compound & system & theory & remark & transition-state Bader charge of the reacting O atom [e] & transition-state Bader charge of the reacting Ru atom [e] & transition-state Bader charge of the reacting C atom [e] \\
\hline
amorphous SiO$_{2}$ with a methylated surface, used as a model of SiOCH, having 2.8 Si-CH$_{3}$ and 1.4 OH per square nanometer & reaction Ru(tmm)(CO)3 → Ru(tmm)(CO)2* + CO (Ru(tmm)(CO)3 = tricarbonyl(trimethylenemethane)ruthenium) at a full inhibitor layer of (dimethylamino)dimethyl(octyl)silane (bound by SiMe2(nOct)(NMe2) + H* → SiC10H23* + C2H7N; 0.7 per nm²), lateral cell area: 1.45 nm² & r²SCAN+rVV10 & one patch of a glass that a learned potential made; the slab may have a lower form & -1.67 & 0.85 & 1.18 \\